DFT results

According to DFT-r2SCAN, a Zn atom (bonded to 5 O; to 4 O without the defect; 2.76 Å from the defect) at interstitial H (charge +1; as a hydroxyl; nearest metals Ga at 2.3 Å, Zn at 2.6 Å, Zn at 2.8 Å, Ga at 3.3 Å and In at 3.5 Å) in amorphous InGaZnO4 of low density (5.24 g/cm³) (remark: not checked against measurements; a learned potential made the glass; without the cell's charged background, about 0.2 eV higher per unit of positive charge; with the core hole its sign may differ) has a Zn 1s binding energy shift in the initial-state approximation, relative to the Zn mean in the pristine film of 0.01 eV and an initial-state zinc 1s core-electron binding energy minus that of the same atom without the defect of 0.10 eV. According to ωB97M-V//ωB97X-D3(BJ), the gas-phase electron-impact dissociative ionization e + WHF₃ → WF₃⁺ + H + 2e (remark: not checked against measurements; a ground state's spin is unsure; spin-contaminated) has a thermochemical threshold at 0 K of 11.28 eV. According to DFT-r2SCAN, TiB2 [P6/mmm] has a mean net Bader charge per Ti atom of 1.54 e and a mean net Bader charge per B atom of -0.77 e. According to r²SCAN+rVV10, the band of the N-C stretch of CH3 bonded to N (mixed with the rock of CH3 bonded to C; the higher in wavenumber of 2 such; one mode per cell) at the reacting site after the step Hf(NEtMe)4 → Hf(NEtMe)3* + NEtMe* on bare (0001) facet of β-phase Si₃N₄ (cell covering 1.5 square nanometres) (remark: the product may have lower forms) has an average length of the stretching bonds of 1.455 Å, a longitudinal interatomic force constant (Cartesian IFC) of the bond of 20.1 eV/Å² and a band composition (share of the assigned motion) of 18 %. According to LAK on r²SCAN geometries, an O atom (neighbours Zn at 1.91 Å (which has 3 O), Zn at 2.00 Å (5 O), Zn at 2.01 Å (3 O), Zn at 2.14 Å (4 O); 2.72 Å from the defect) at an O vacancy holding two H (charge 0; as two H on metals; the missing O was bonded to 1 In, 1 Ga and 2 Zn; nearest metals Ga at 1.8 Å, Zn at 1.8 Å, Zn at 2.5 Å, In at 2.9 Å and Zn at 3.5 Å) in amorphous In-Ga-Zn oxide (In:Ga:Zn = 1:3:6) (remark: such values missed their lab check; a learned potential made the glass; includes a lasting rearrangement of the glass) has a C_Q(¹⁷O) of -2.79 MHz and an asymmetry parameter η of the electric field gradient tensor of 0.33. According to r²SCAN on HSE06 geometries, the H-Cl pair (Hᵢ–Cl_O) in α-Al₂O₃ (charge +1, spin 1/2, about C1 symmetry, nucleus: O with 4 Al at 1.84 to 1.98 Å and 1 H at 2.01 Å, 2.01 Å from the atom with the most spin) (remark: this charge is never the stable one) has a nuclear quadrupole coupling constant of ¹⁷O of 2.00 MHz and a site spin magnetisation (Voronoi-cell integration) of 0.051 electrons. According to ωB97X-D3(BJ), the gas-phase protolysis Rh(C2H4)2Cp + HCOOH → Rh(C2H4)2(HCOO) + CpH has a Rh-O bond length in the first product (bond formed by the reaction) of 2.14 Å, a Rh-O Mayer BO (bond formed, product 1) of 0.79, a Hirshfeld charge q(Rh) in the first product of 0.39 e, a H–C internuclear separation for the new bond in the second-listed product of 1.11 Å and a Mayer bond order between the newly bonded H and C atoms in the second product of 0.92. At the r²SCAN+rVV10 level, Zn/Si co-doped rocksalt GaN with 8.33% Zn and 8.33% Si on the cation sites (zero stress, one Ga₄₀Zn₄Si₄N₄₈ special quasirandom structure (SQS)) (remark: not checked against measurements) shows an a of 4.195 Å. According to PBE0-D3(BJ), the gas-phase reaction Zr(iBu)(NMe2)3 → ZrH(NMe2)3 + Me2C=CH2 (remark: not checked against measurements) has a Δ‡H at 298 K (one step) of 119.1 kJ mol⁻¹ and an entropy of activation at 298 K and 1 bar (one step) of -9 J/(mol K). At the DFT-HSE06 level, a Sr-on-Ga substitution in wurtzite GaN (most stable configuration of each charge state) (remark: not checked against measurements) shows a minimum principal component of the elastic dipole tensor, charge state +1, Fermi level at the valence band maximum (positive for expansion) of 17.2 eV, an intermediate principal value of the elastic dipole tensor (positive = expansive) for charge state +1, Fermi level at the VBM of 21.7 eV and a maximum principal elastic dipole, charge +1, E_F − E_VBM = 0 (positive for expansion) of 22.0 eV. According to PBEsol on HSE06 geometries, the model's 2 O atoms bonded to four Zr in the amorphous Hf0.5Zr0.5O2 in a stack of Hf0.5Zr0.5O2/SiO2 on Si(001) (remark: atoms' shifts narrowly missed their lab check; one small model of the interface; includes this model's interface dipole) has a mean O 1s core-electron binding energy (CEBE) shift in the initial-state picture, relative to the mean CEBE inside the amorphous SiO₂ atop the channel of 0.25 eV, a minimum O 1s core-electron binding energy (CEBE) shift in the initial-state picture, relative to the mean CEBE inside the amorphous SiO₂ atop the channel of 0.02 eV and a max. initial-state O 1s BE shift vs. the mean line inside a-SiO₂ on the channel's top face of 0.47 eV. At the CCSD(T)//ωB97X-D3(BJ) level, the gas-phase DEA reaction SiH₂(C₂H₄) + e⁻ → SiH(C₂H₄)⁻ + H (remark: not checked against measurements) shows a thermochemical threshold at 0 K of 2.18 eV. According to RPBE on rescaled r²SCAN geometries, a free-standing 0.64 nm thick (001) film of TiSi2 [Fddd] (with a the shortest axis and c the longest, 3 atomic layers, with 5.1 H atoms/nm² adsorbed in an ordered layer on the top face, 300 K, current along [100]) (remark: not checked against measurements) has a Sharvin conductance per unit width with E_F shifted by -0.2 eV of 3.74 G₀/nm, a Sharvin conductance per unit width with E_F shifted by -0.1 eV of 3.37 G₀/nm, a Sharvin conductance per unit width with E_F shifted by +0.1 eV of 4.25 G₀/nm and a Sharvin conductance per unit width with E_F shifted by +0.2 eV of 5.51 G₀/nm. According to DFT-r2SCAN, Ge on Zr's site in monoclinic ZrO2 [P21/c] (in its lowest form at each charge) (remark: not checked against measurements) has a (+/0) level relative to the valence band maximum of 0.05 eV, a d(E_T − E_V)/dp, +1/0 level of 12 meV/GPa and a pressure coefficient of the energy separation from the (+1/0) level up to the CBM of -11 meV/GPa. At the ωB97X-D3(BJ) level, gaseous Hf(NEtMe)2⁺ (doublet, rearranged, cation of: bis(ethylmethylamido)hafnium) shows a zero point energy (ZPE) of 6.035 eV. According to optB88-vdW on rev-vdW-DF2 geometries, an ordered monolayer of the thiol C12H10S (R-SH → RS* + ½ H2, R = biphenyl-4-yl) on bare TiN(100) (3.74 molecules per nm², 1 per cell) (remark: not checked against measurements; noisy by about 0.05 eV) has a work function Φ of the uncoated substrate of 3.20 eV. At the transition-state theory on ωB97M-V//r²SCAN+rVV10 level, H2 adsorbed on a full inhibitor layer of butyl(dimethylamino)dimethylsilane (bound by SiMe2(nBu)(NMe2) + H* → SiC6H15* + C2H7N; 0.7 per nm²) on methylated amorphous SiO2 (a model of SiOCH), with 2.8 Si-CH3 and 1.4 OH per nm² (1.45 nm² cell) (remark: r2SCAN+rVV10 missed its lab check on layers' densities and losses; one patch of a glass that a learned potential made; the slab may have a lower form) shows a log10 of the first-order rate constant for molecular desorption in s⁻¹ at 150 °C of 11.2, a log10 of the first-order rate constant for molecular desorption in s⁻¹ at 250 °C of 11.1, a log10 of the first-order rate constant for molecular desorption in s⁻¹ at 350 °C of 11.0 and a log10 of the first-order rate constant for molecular desorption in s⁻¹ at 450 °C of 11.0. According to r²SCAN+rVV10, the ligand transfer O* + CCl4 → O-CCl3* + Cl*, which hands Cl to a top Hf atom (originally bonded to 5 O) on uncovered amorphous HfO₂ surface (simulation cell with a 1.19 nm² cross-section parallel to the surface) (remark: one patch of a glass that a learned potential made) has an equilibrium length of the newly formed Cl-Hf bond in the optimized product structure of 2.36 Å and an equilibrium length of the newly formed C-O bond in the optimized product structure of 1.34 Å. At the rev-vdW-DF2 level, cyclo[C(CH2CH3)CH2CH2CH2CH2CH] adsorbed on Mo(110) (remark: this method missed its lab check) shows an adsorption energy ΔE_ads (exothermic negative) of -1.60 eV and a formation energy relative to CH₄(g) and H₂(g) of 4.73 eV. At the B3LYP-D4/C-PCM level, the intermediate in the aqueous cleavage of the Si-O bond of Si(OSiH3)F2-OSiH3 (a cluster model of SiO2) by water (helped by NH3) (3 further explicit waters, etchant at 1 mol/L, associative path; at this point: adduct) shows a Si–O distance to the leaving group of 1.676 Å. According to ωB97M-V/SMD//B3LYP-D4 with no outer waters, the water-solvated [Cu(CH₂N₅)₂(H₂O)₃] complex (square pyramidal, doublet, ligand bound by 2 ring N; ligand, in any protonation state: 5-aminotetrazolate) has a Cu IAO atomic charge of 1.39 e, a mean intrinsic atomic orbital charge per 5-aminotetrazolate ligand of -0.75 e, a mean IAO partial charge on the H₂O ligands of 0.04 e, an intrinsic atomic orbital (IAO) charge of the most positive hydrogen of 0.424 e and a net spin population (α − β) on Cu of 0.74. According to DFT-PBEsol, S-segregated Cu(111)/Ru(0001) coincidence interface (0.72 nm² of interface per solute atom, supercell with 13:12 surface cells, rotation angle 16.1°, in-plane strains in Ru of -2.7% and -2.7%) (remark: the same calculation in r2SCAN missed its lab check; an idealized interface, with no sites tried inside the Ru; the conductor would break within itself first) has a Rice-Wang strengthening energy per solute atom (positive = strengthening, negative = embrittling), solute remaining on the Cu surface of -1.38 eV. At the RPBE//rev-vdW-DF2 level, CH₃NC(CH₃)NC adsorbed on CoSi(100) exposing both Co and Si atoms (remark: the same calculation in rev-vdW-DF2 missed its lab check) shows an energy of formation from CH₄(g), NH₃(g) and H₂(g) of 6.22 eV. At the r²SCAN+rVV10//rev-vdW-DF2 level, the reaction Rh(acac)(cod)* + O* → Rh(cyclo[CCH2CH2CHCHCH2CH2CH])(acac)* + OH* on Rh(211) (acac: acetylacetonate, cod: 1,5-cyclooctadiene) (remark: the same calculation in rev-vdW-DF2 missed its lab check; the slab's lower magnetic state isn't used) shows an activation barrier from reactants adsorbed at infinite separation of 1.16 eV. According to B2GP-PLYP-D3(BJ)//ωB97X-D3(BJ), gaseous CrF5⁺ (singlet, in loosely held pieces, cation of: chromium pentafluoride) (remark: a ground state's spin is unsure) has a triplet energy relative to the singlet (without ZPE) of 0.00 eV. At the r²SCAN+rVV10 level, the reaction [C6H13S]* + Hf(NMe2)4 → NMe2* + [C6H13S]Hf(NMe2)3 (Hf(NMe2)4 = tetrakis(dimethylamido)hafnium) at a full inhibitor layer of hexanethiol (bound by HexSH → C6H13S* + ½ H2; 6.1 per nm²) on clean (110) surface of tungsten (cell footprint 1.48 nm²) (remark: not checked against measurements; from a constrained structure, not a true saddle) shows a transition-state energy relative to the separated reactants of 10.88 eV and a transition-state energy relative to the adsorbed state of 11.32 eV. At the ωB97M-V//ωB97X-D3(BJ) level, the gas-phase dissociation MoHF5 → MoHF4 + F (remark: not checked against measurements) shows a bond dissociation energy at 0 K of 3.27 eV. At the DFT-r2SCAN level, H hopping between interstitial positions in TaN [P6̄m2, No. 187] (highest TS for 3D diffusion, H coordination: 1 N, off-lattice host N) shows a partial charge on hydrogen from Bader analysis of 0.11 e and a H Bader volume of 1.8 Å3. At the r²SCAN + defect scattering theory level, antisite Si on the Ni sublattice in Ni₃Si [Pm3̄m, No. 221] (remark: not checked against measurements; may not be converged with the cell's size) shows a specific residual resistivity (dilute limit) of 49.4 μΩ cm per at.%. According to rev-vdW-DF2, the dissociation of adsorbed PH₂ into adsorbed PH and H on Ru(0001) (remark: this method missed its lab check; the saddle is mainly another motion than the bond's breaking) has a forward barrier E_a,fwd, referenced to the adsorbed reactant of 0.23 eV. According to harmonic transition-state theory on r²SCAN+rVV10//rev-vdW-DF2, the loss of SiCl₃ from adsorbed cyclo[CH(SiCl₃)CHCHCHCH] to give Cp(ads) and SiCl₃(ads) on hexagonal MoSi₂(101̄1) terminated by silicon (remark: the same calculation in rev-vdW-DF2 missed its lab check on barriers) has a log10 of the forward rate constant in s⁻¹ at 200 °C of -9.6, a log10 of the forward rate constant in s⁻¹ at 300 °C of -5.4, a log10 of the forward rate constant in s⁻¹ at 400 °C of -2.5, a log10(k_rev/s⁻¹) at 300 °C, per site at unit coverages of -3.6 and a log10 of the reaction probability per incident gas molecule at 300 °C of -11.0. At the DFT (LDA) level, TiO₂ in the anatase structure with Ti-site substitution of 4 Hf per 8 f.u. (single SQS, zero stress, space group P21, ideal anatase axes with a ≤ b) (remark: not checked against measurements; includes local shifts around the defects) shows an average a-axis polar displacement of titanium atoms of 0.012 Å, an average polar shift of Ti in the b direction of 0.012 Å and a mean polar off-centring of titanium along the c axis of 0.000 Å.